First-principles data

r2SCAN+U gives ZnSc2CrO6 (space group C2/c) a density ρ of 4.53 g cm⁻³ and an energy above the convex hull of competing phases of 110 meV per atom.